DFT results

| Formula | Space group | Case | Method | Remark | Ionization potential (IP) [eV] |
|---|---|---|---|---|---|
| Mg2ZnO3 | I4/mmm, no. 139 | (001) slab, d_slab = 12.7 Å | LDA | - | 4.66 |
| SnGeSSe | P21/m | sheet, 2 layers | LDA | - | 4.94 |
| ordered In0.8Al0.2As0.4Sb0.6 | R3m, no. 160 | (11-20) slab, d_slab = 4.5 Å | r2SCAN | - | 5.21 |
| MgZn3O4 | R3m | (11-20) surface, 8.1 Å film | PBEsol | - | 5.75 |
| In2AlSb2As | P3m1, no. 156 | (11-20) slab, d_slab = 11.1 Å | PBE+D3(BJ) | - | 4.75 |
| thorium oxysulfide | P4/nmm, no. 129 | (100) slab, d_slab = 9.8 Å | TPSS | - | 4.88 |
| ZrSSe | Imma, no. 74 | (110) slab, d_slab = 8.0 Å | RPBE | - | 5.42 |
| GaBSb2 | P3m1, no. 156 | (11-20) slab, d_slab = 4.0 Å | optB88-vdW | - | 5.21 |
| CdMgTe2 | P3m1 | (11-20) surface, 7.0 Å film | PBE | - | 5.62 |
| w-BN | P63mc | (10-10) surface, 6.6 Å film | PBE | - | 5.75 |
| orthorhombic strontium hydride | - | (001) slab, d_slab = 10.8 Å | r2SCAN | - | 4.58 |
| NiAs-type MgTe | P63/mmc | (10-10) surface, 10.9 Å film | PBEsol | - | 5.68 |
| ordered In0.5Al0.5P0.5As0.5 | R3m, no. 160 | (11-20) slab, d_slab = 4.1 Å | HSE06@PBE | - | 5.99 |
| cotunnite-type barium hydride | - | (100) slab, d_slab = 6.6 Å | vdW-DF-cx | - | 4.41 |
| YVO4 | I41/amd | (100) surface, 7.1 Å film | optB86b-vdW | - | 7.48 |
| Pb3SeTe2 | P-3m1 | (10-10) surface, 11.8 Å film | PBE | - | 4.58 |
| hafnium oxide | - | (001) film, film thickness ~8 Å | HSE06@PBE | - | 6.47 |
| NaCoOTe | R3m, no. 160 | (11-20) slab, d_slab = 4.9 Å | r2SCAN | doubtful: the cells may differ in a second way, such as a distortion that only some of them made, so their differences needn't come from the stated change | 4.12 |
| ordered Hf0.5Ti0.5O2 | P2/c, no. 13 | (001) slab, d_slab = 5.1 Å | revPBE | - | 5.92 |
| HgSO4 | Pmn21 | sheet, 2 layers | HSE06@PBE | - | 8.42 |
| Ga4AlAs5 | Cm | (11-20) surface, 8.1 Å film | r2SCAN | - | 5.30 |
| CdMnTe2 | P3m1 | (11-20) surface, 9.0 Å film | r2SCAN | not the ground state | 5.16 |
| GaAlAs2 | Pmn21 | (100) surface, 10.1 Å film | LDA | - | 5.34 |
| ordered Hf0.5Zr0.5O2 | - | (010) film, about 10 Å thick, orientation given in the ordered crystal's axes, with selenium in place of the outermost oxygen | PBE | - | 6.45 |